At the ωB97X-D3(BJ) level, the reactant complex of the gas-phase reaction Hf(CH3O)3Cp + Si(OH)(CH3)(OSiH3)2 → Hf(OSi(CH3)(OSiH3)2)(CH3O)3 + CpH (singlet; second reactant: a molecular model of a silanol beside a methyl; surface modeled: a low-k organosilicate) shows a r(H–C) for the bond made in the reaction of 3.40 Å and a MBO(H–C) for the bond formed during the reaction of 0.00.